crystal; functional; remark; surface-diffusion hop rate per path, lowest-barrier direction, 25 °C [s⁻¹]; surface-diffusion hop rate per path, lowest-barrier direction, 100 °C [s⁻¹]; surface-diffusion hop rate per path, lowest-barrier direction, 250 °C [s⁻¹]; surface-diffusion hop rate per path, lowest-barrier direction, 400 °C [s⁻¹]
single Mo adatom on Cu(100) with Al in a quarter of its top layer; transition-state theory on PBEsol with r2SCAN+rVV10's prefactor; "not checked against measurements; the added element's arrangement is assumed"; 17; 3000; 1.1e+06; 3e+07